{"formula": "free-standing (101) slab of polar orthorhombic (Pca21) ZrO2 with 10 cation layers", "case": "polar axis c, bare, faces named by its polarization as cut", "xc": "r2SCAN+rVV10", "remark": "not checked against measurements", "bulk energy of the parent phase with respect to monoclinic P21/c bulk [meV per cation]": 34.8}
{"formula": "isolated slab with 6 metal-atom layers built from bulk P42/nmc HfO2 in the (110) orientation", "case": "indexed on a 3.6 × 3.6 × 5.2 Å cell, in-plane lattice relaxed, with areas as cut, bare, held to its symmetry", "xc": "LDA on r2SCAN+rVV10 geometries", "remark": "not checked against measurements", "bulk energy of the parent phase with respect to monoclinic P21/c bulk [meV per cation]": 114.6}